GaMe3 adsorbed on Mo(110), with half a layer of O in threefold hollows (2×1), molecular adsorbate, areal density 0.89 nm⁻²; r²SCAN+rVV10 (remark: at best metastable, as a reacted form is lower in r2SCAN+rVV10); shortest bond from adsorbate C to surface Mo: 2.43 angstrom; shortest bond from adsorbate H to surface Mo: 2.07 angstrom; shortest bond from adsorbate Ga to surface O: 2.04 angstrom; largest change in Ga–C bond distance upon adsorption: 0.178 angstrom; largest change in C–H bond distance upon adsorption: 0.040 angstrom